Calculated properties

[HSE06 on r²SCAN geometries] low-density amorphous structure of InGaZnO4 at 5.53 grams per cubic centimetre, Ga atom (bonded to 4 O; 3.38 Å from the defect) at interstitial H (charge +1; as a hydroxyl; nearest metals Ga at 2.3 Å, Ga at 2.3 Å, Zn at 2.5 Å, In at 2.9 Å and In at 3.0 Å) (remark: such values missed their lab check; a learned potential made the glass; includes a lasting rearrangement of the glass): C_Q (e²qQ/h) of ⁷¹Ga = 38.8 MHz